[PBEsol + Boltzmann transport with electron-phonon scattering] PdTe2 [P-3m1] (remark: the same calculation in r2SCAN missed its lab check on Hall coefficients for a constant mean free path; without dispersion, so weakly bound layers or chains may lie too far apart): ordinary weak-field Hall coefficient at 295 K (negative if electron-like) (field along a) = -2.25 ×10⁻¹⁰ m³/C, ordinary weak-field Hall coefficient at 295 K (negative if electron-like) (field along c) = -2.07 ×10⁻¹⁰ m³/C, ordinary weak-field Hall coefficient at 295 K (negative if electron-like) (averaged over directions) = -2.19 ×10⁻¹⁰ m³/C, phonon-limited Hall mobility at 295 K (from the means over directions) = 13 cm²/(V s)
[HSE06 + Boltzmann transport with a constant relaxation time] LaIr2As2 [P4/nmm], r2SCAN structure (remark: the same calculation in r2SCAN missed its lab check on Hall coefficients for a constant mean free path): ordinary weak-field Hall coefficient at 295 K (negative if electron-like) (field along a) = 2.73 ×10⁻¹⁰ m³/C, ordinary weak-field Hall coefficient at 295 K (negative if electron-like) (field along c) = 4.17 ×10⁻¹⁰ m³/C, ordinary weak-field Hall coefficient at 295 K (negative if electron-like) (averaged over directions) = 3.21 ×10⁻¹⁰ m³/C
[LAK + Boltzmann transport with a constant relaxation time] CaNi2Ge2 [I4/mmm, #139], crystal structure from r2SCAN (remark: the same calculation in r2SCAN missed its lab check on Hall coefficients for a constant mean free path): ordinary weak-field Hall coefficient at 295 K (negative if electron-like) (field along a) = 1.41 ×10⁻¹⁰ m³/C, ordinary weak-field Hall coefficient at 295 K (negative if electron-like) (field along c) = 0.594 ×10⁻¹⁰ m³/C, ordinary weak-field Hall coefficient at 295 K (negative if electron-like) (averaged over directions) = 1.14 ×10⁻¹⁰ m³/C
[r2SCAN + SOC + Boltzmann transport with a constant relaxation time] RbCu4S3 [P4/mmm], r2SCAN structure (remark: the same calculation in r2SCAN missed its lab check on Hall coefficients for a constant mean free path; so anisotropic that a polycrystal's value can lie far from the mean): ordinary weak-field Hall coefficient at 295 K (negative if electron-like) (field along a) = 7.96 ×10⁻¹⁰ m³/C, ordinary weak-field Hall coefficient at 295 K (negative if electron-like) (field along c) = 4.35 ×10⁻¹⁰ m³/C, ordinary weak-field Hall coefficient at 295 K (negative if electron-like) (averaged over directions) = 6.75 ×10⁻¹⁰ m³/C
[HSE06 + Boltzmann transport with a constant relaxation time] Ta2Co [I4/mcm], r2SCAN structure (remark: the same calculation in r2SCAN missed its lab check on Hall coefficients for a constant mean free path): ordinary weak-field Hall coefficient at 295 K (negative if electron-like) (field along a) = 3.19 ×10⁻¹⁰ m³/C, ordinary weak-field Hall coefficient at 295 K (negative if electron-like) (field along c) = -0.934 ×10⁻¹⁰ m³/C, ordinary weak-field Hall coefficient at 295 K (negative if electron-like) (averaged over directions) = 1.81 ×10⁻¹⁰ m³/C
[r2SCAN + SOC + Boltzmann transport with a constant relaxation time] TiOsGe [Ima2, #46], structure optimized with r2SCAN, axes chosen so that b > a > c (remark: the same calculation in r2SCAN missed its lab check on Hall coefficients for a constant mean free path; the mean Hall coefficient's sign depends on the scattering that is assumed; so anisotropic that a polycrystal's value can lie far from the mean): ordinary weak-field Hall coefficient at 295 K (negative if electron-like) (field along a) = -10.1 ×10⁻¹⁰ m³/C, ordinary weak-field Hall coefficient at 295 K (negative if electron-like) (field along b) = 3.83 ×10⁻¹⁰ m³/C, ordinary weak-field Hall coefficient at 295 K (negative if electron-like) (field along c) = -5.15 ×10⁻¹⁰ m³/C, ordinary weak-field Hall coefficient at 295 K (negative if electron-like) (averaged over directions) = -3.81 ×10⁻¹⁰ m³/C
[r2SCAN + Boltzmann transport with a constant relaxation time] CaCo2Si2 [I4/mmm, #139], crystal structure from r2SCAN (remark: this method missed its lab check on Hall coefficients for a constant mean free path): ordinary weak-field Hall coefficient at 295 K (negative if electron-like) (field along a) = 2.96 ×10⁻¹⁰ m³/C, ordinary weak-field Hall coefficient at 295 K (negative if electron-like) (field along c) = -0.458 ×10⁻¹⁰ m³/C, ordinary weak-field Hall coefficient at 295 K (negative if electron-like) (averaged over directions) = 1.82 ×10⁻¹⁰ m³/C
[HSE06 + Boltzmann transport with a constant relaxation time] MoSi2-type TaNi2, crystal structure from r2SCAN (remark: the same calculation in r2SCAN missed its lab check on Hall coefficients for a constant mean free path; the lattice has imaginary phonons at 295 K in one or more functionals): ordinary weak-field Hall coefficient at 295 K (negative if electron-like) (field along a) = 2.19 ×10⁻¹⁰ m³/C, ordinary weak-field Hall coefficient at 295 K (negative if electron-like) (field along c) = 1.75 ×10⁻¹⁰ m³/C, ordinary weak-field Hall coefficient at 295 K (negative if electron-like) (averaged over directions) = 2.05 ×10⁻¹⁰ m³/C
[PBEsol + Boltzmann transport with a constant relaxation time] Mo3S4 [R-3], r2SCAN structure (remark: the same calculation in r2SCAN missed its lab check on Hall coefficients for a constant mean free path; the mean Hall coefficient's sign depends on the scattering that is assumed): ordinary weak-field Hall coefficient at 295 K (negative if electron-like) (field along a) = -3.27 ×10⁻¹⁰ m³/C, ordinary weak-field Hall coefficient at 295 K (negative if electron-like) (field along c) = 8.93 ×10⁻¹⁰ m³/C, ordinary weak-field Hall coefficient at 295 K (negative if electron-like) (averaged over directions) = 0.799 ×10⁻¹⁰ m³/C
[HSE06 + Boltzmann transport with a constant relaxation time] filled skutterudite LaFe4P12, crystal structure from r2SCAN (remark: the same calculation in r2SCAN missed its lab check on Hall coefficients for a constant mean free path): ordinary weak-field Hall coefficient at 295 K (negative if electron-like) = 1.35 ×10⁻¹⁰ m³/C
[r2SCAN + SOC + Boltzmann transport with a constant mean free path] LaRuSi2 [P2_1/m, #11], at the r2SCAN equilibrium geometry, lattice constants ordered b < a < c (remark: the same calculation in r2SCAN missed its lab check; a component's sign depends on the scattering that is assumed): ordinary weak-field Hall coefficient at 295 K (negative if electron-like) (averaged over directions) = 2.09 ×10⁻¹⁰ m³/C
[LAK + Boltzmann transport with a constant mean free path] NiPdTe [Pnma, #62], r2SCAN-optimized geometry with lattice parameters b < c < a (remark: the same calculation in r2SCAN missed its lab check): ordinary weak-field Hall coefficient at 295 K (negative if electron-like) (field along a) = -2.95 ×10⁻¹⁰ m³/C, ordinary weak-field Hall coefficient at 295 K (negative if electron-like) (field along b) = -6.17 ×10⁻¹⁰ m³/C, ordinary weak-field Hall coefficient at 295 K (negative if electron-like) (field along c) = 1.01 ×10⁻¹⁰ m³/C, ordinary weak-field Hall coefficient at 295 K (negative if electron-like) (averaged over directions) = -2.70 ×10⁻¹⁰ m³/C
[LAK + Boltzmann transport with a constant mean free path] RhGe4 [P3_121, #152], crystal structure from r2SCAN (remark: the same calculation in r2SCAN missed its lab check; so anisotropic that a polycrystal's value can lie far from the mean): ordinary weak-field Hall coefficient at 295 K (negative if electron-like) (field along a) = 8.21 ×10⁻¹⁰ m³/C, ordinary weak-field Hall coefficient at 295 K (negative if electron-like) (field along c) = 21.4 ×10⁻¹⁰ m³/C, ordinary weak-field Hall coefficient at 295 K (negative if electron-like) (averaged over directions) = 12.6 ×10⁻¹⁰ m³/C
[PBEsol + Boltzmann transport with a constant mean free path] Rh3Te4 [C2/m, #12], r2SCAN-optimized geometry with lattice parameters b < c < a (remark: the same calculation in r2SCAN missed its lab check; a component's sign depends on the scattering that is assumed): ordinary weak-field Hall coefficient at 295 K (negative if electron-like) (averaged over directions) = 3.85 ×10⁻¹⁰ m³/C
[LAK + Boltzmann transport with a constant relaxation time] Nb2B3 [Cmcm, #63], structure optimized with r2SCAN, axes chosen so that b > a > c (remark: the same calculation in r2SCAN missed its lab check on Hall coefficients for a constant mean free path): ordinary weak-field Hall coefficient at 295 K (negative if electron-like) (field along a) = -0.938 ×10⁻¹⁰ m³/C, ordinary weak-field Hall coefficient at 295 K (negative if electron-like) (field along b) = -0.691 ×10⁻¹⁰ m³/C, ordinary weak-field Hall coefficient at 295 K (negative if electron-like) (field along c) = -2.32 ×10⁻¹⁰ m³/C, ordinary weak-field Hall coefficient at 295 K (negative if electron-like) (averaged over directions) = -1.32 ×10⁻¹⁰ m³/C
[LAK + Boltzmann transport with a constant mean free path] YPtP [P-6m2, #187], crystal structure from r2SCAN (remark: the same calculation in r2SCAN missed its lab check; a component's sign depends on the scattering that is assumed): ordinary weak-field Hall coefficient at 295 K (negative if electron-like) (field along a) = -1.31 ×10⁻¹⁰ m³/C, ordinary weak-field Hall coefficient at 295 K (negative if electron-like) (field along c) = 12.5 ×10⁻¹⁰ m³/C, ordinary weak-field Hall coefficient at 295 K (negative if electron-like) (averaged over directions) = 3.28 ×10⁻¹⁰ m³/C